α-cristobalite SiO2(101) with 4.9 single silanols per nm², N atom (in C9H17HfN2O3; bonded to 2 C and Hf; accepting an H bond from O; one of 2 alike) of the adsorbed product of the step O-Hf(C5H5)(NMe2)2* + O3 → O-Hf(NMe2)2(C5H5O3)* (earlier: HfCp(NMe2)3 binds at O-H and loses NMe2 as HNMe2), coverage 0.61 per nm² by HSE06 ΔSCF on r2SCAN+rVV10 geometries (remark: not checked against measurements; the product may have lower forms) -> core-level N 1s binding-energy shift (relative to N bonded to 2 C and Hf in gaseous HfCp(NMe2)3) 0.55 eV
RuCp2 adsorbed on Ru(0001) precovered with 5.0 O per nm², 1.59 nm² cell by rev-vdW-DF2 -> net Bader charge on the adsorbate 0.24 e, work function change on adsorption -1.22 eV, highest harmonic wavenumber of the adsorbate 3159 cm-1